formula & symmetry & system & method & volume [Å^3/atom] \\
\hline
Sr2MnFeO6 & P4/mmm & +1.5% biaxial strain in the (001) plane & PBEsol & 11 \\